DFT results

r2SCAN meta-GGA gives a Sc dopant on a Si site in 3C-silicon carbide (space group F-43m) (charge state -1) a distance from Sc to C (the 4 nearest C) of 2.11 Å and a stretching force constant between Sc and C (the 4 nearest C) of 11.1 eV/Å².
r2SCAN meta-GGA gives Sc at a substitutional site in diamond (carbon) (charge state -1) a distance from Sc to C (the 4 nearest C) of 1.90 Å and a stretching force constant between Sc and C (the 4 nearest C) of 27.8 eV/Å².